InGaZnO<sub>4</sub> in #160, +2.4% equibiaxial strain in (0001), other strain components zero; GGA-PBE; energy relative to the unstrained cell 13.90 meV/atom; mean in-plane stress, positive in tension 7.094 GPa
cubic SrF<sub>2</sub> in #225, +1.6% biaxial strain parallel to (110); MACE-MPA-0 (machine-learned potential); energy relative to the unstrained cell 3.041 meV/atom; mean in-plane stress, positive in tension 1.754 GPa